{"formula": "bixbyite In2O3", "sg": "Ia-3", "case": "interstitial N, charge +2, spin 1/2, about C1 symmetry, nucleus: In with 5 O at 2.11 to 2.16 Å, 3.28 Å from the atom with the most spin", "xc": "r2SCAN on HSE06 geometries", "¹¹⁵In nuclear quadrupole coupling constant [MHz]": 227, "∫(ρ↑ − ρ↓) dV over the atom's Voronoi cell [electrons]": 0.006}